Computed values

1. Rb6MnS4 (P63mc): r2SCAN+rVV10 ab-plane effective electron mass 0.49 m_e, electron effective mass along c 0.51 m_e